Ta2O5 (C2/m) by PBE -> calculated widest gap in the density of states around EF 3.171 eV, calculated energy separation between the highest filled and lowest empty states 3.171 eV; vs experiment: Ta2O5 (phase not stated): band gap 4.2 eV (300 K)